Calculated properties

We ran r2SCAN on HSE06 geometries on a N-on-O substitution adjacent to Li in an interstitial position in α-quartz silicon(IV) oxide (charge -1, spin 1/2, about C1 symmetry, nucleus: O with 2 Si at 1.60 to 1.74 Å and 1 Li at 1.85 Å, 1.74 Å from the atom with the most spin) (remark: this charge is never the stable one; in a test radical the isotropic part was over 25% off the all-electron value) and found that its isotropic ¹⁷O hyperfine coupling a is -177 MHz and its axial ¹⁷O hyperfine coupling b (A∥ = a + 2b) is -13.9 MHz.